First-principles data

LMBJ gives Al₄AsP₃ (#25) a mh* (harmonic average over directions) of 0.522 m_0.
r2SCAN gives Fe₄Al₃Si (#123) (remark: doubtful: it relaxed to a cell whose proportions differ from the given one's by over 8%) an average DOS within approximately ±0.2 eV of the Fermi level of 0.604 states/eV per atom, a spin polarization near the Fermi level of -26.68 %, a Voigt–Reuss–Hill shear modulus of 100.2 GPa, a Hill-averaged Young's modulus of 249.3 GPa, an elastic modulus C11 of 307.8 GPa and an elastic modulus C12 of 108.7 GPa.
PET-OMat-S (machine-learned potential) gives La₅YAu₄Ag₂ (#107) (remark: without LO-TO splitting) a highest optical phonon frequency at Γ of 120 cm⁻¹.
LDA predicts that FeCo₂Ga (#225) (+1.6% biaxial strain in the (001) plane) has an average DOS within approximately ±0.2 eV of the Fermi level of 0.350 states/eV per atom, an average vF of 5.176 10⁵ m/s, a spin polarization near the Fermi level of 25.27 % and a maximum local spin moment of 2.885 μB.
B3LYP+SOC predicts that ZrTiBr8 (P2) (on the lattice of HfZrBr8) has a calculated electronic band gap of 3.35 eV.
LDA gives Ti₄CN₃ (#65) (remark: doubtful: it includes the strain energy of another functional's geometry) a formation energy of -1.91 eV/atom.
PBEsol predicts that CaSiO2S (P4mm) has an atomic volume of 13.2 Å³/atom.
r2SCAN predicts that CaMgAgY (#216) has an a-axis lattice constant of 7.493 Å, a density of 4.124 g/cm3, a mean distance to the closest neighbouring atom of 3.244 Å, a smallest first-neighbour distance of silver of 3.244 Å and a longest Ag bond length in the first coordination shell of 3.244 Å.
r2SCAN gives Y₂ScZrP₄ (#10) a ρ(300 K) of 16.9 μΩ·cm.
HSE06 gives Ca2SiGe3O10 (P-1) (remark: doubtful: it includes the strain energy of another functional's geometry) an E_mix (ref. CaGe₂O₅ and CaSi₂O₅, both C2/c) of 27.01 meV atom⁻¹.
PET-OMat-S (machine-learned potential) gives In₄PAsSb₂ (#25) (remark: without LO-TO splitting) a highest optical phonon frequency at Γ of 265 cm⁻¹.
SevenNet-l3i5 (machine-learned potential) gives TaNbGe (Fmmm) (remark: without LO-TO splitting) a highest optical phonon frequency at Γ of 273 cm⁻¹.
HSE06 gives MgAuZn₂Se₄ (#121) an atomic volume of 24.5 Å³/atom.
Stillinger-Weber (force field) predicts that CdHgS₂ (#156) (2 + 2 superlattice) has an atomic volume of 25.0 Å³/atom.
PBEsol gives Cu₆Zn₂N (#123) a compression modulus of 142 GPa.
SCAN+rVV10 predicts that lutetium pyrosilicate (#12) has a formation energy of -3.57 eV/atom.